Simulation summary

orthorhombic ThTeI₂ (Pnma, #62) by r2SCAN+D4 (remark: the crystal is unstable) → energy to give off solid I -0.23 eV per atom
orthorhombic caesium cadmium triiodide (Pnma, #62) by r2SCAN+rVV10 (remark: the crystal is unstable) → energy to give off solid I 0.93 eV per atom